formula  space group  case  method  remark  result  observed
Al3Sb2As  I-4m2  -  optB88-vdW  -  atomic volume 28.3 Å^3/atom  -
monoclinic ordered Sn0.125Si0.875  No. 6  -  r²SCAN  doubtful: the gap is so narrow that the bands may be crossed or inverted  computed band gap 0.14 eV  -
monoclinic Al2In3BN6  No. 8  -  GGA-PBEsol  -  atomic volume 12.0 Å^3/atom  -
tetragonal TaSbO5  No. 107  P = 5 GPa  GGA-PBE  -  CBM effective mass 0.98 m_e  -
monoclinic Cu2H  No. 12  constrained to the V2H lattice  optB86b-vdW  -  mean density of states in a window of roughly ±0.2 eV centred on EF 0.186 states/eV per atom; average Fermi velocity 8.630 10⁵ m/s  -
orthorhombic Ta3Mg2Ba3Sb10  No. 38  -  MS2  -  mean density of states in a window of roughly ±0.4 eV centred on EF 0.644 states/eV per atom  -
orthorhombic PtCo5Fe6  No. 47  -  EAM (force field)  -  lowest zone-center optical phonon frequency (negative if imaginary) 95.61 cm^-1  -
HfZr3Ti2N6  P-3m1  -  GGA-PBE  doubtful: it includes the strain energy of another functional's geometry  enthalpy of formation -1.69 eV per atom  -
zinc-blende InP  -  -0.5% strain applied along the [110] axis  GW (G0W0@PBE)  -  computed direct gap Eg,dir 1.269 eV  unstrained InP (zincblende, F-43m): band gap = 1.42 eV (0 K)
orthorhombic FeSbO4  No. 65  +2.4% strain applied along the [010] axis  GGA-PBEsol  -  atomic volume 11.3 Å^3/atom  -
monoclinic AlGa4In3As8  No. 6  -  PET-OMat-S (machine-learned potential)  -  bulk modulus K 55 GPa  -
CuAu-type In0.5Ga0.5P  -  -  SevenNet-0 (machine-learned potential)  -  atomic volume 23.5 Å^3/atom  -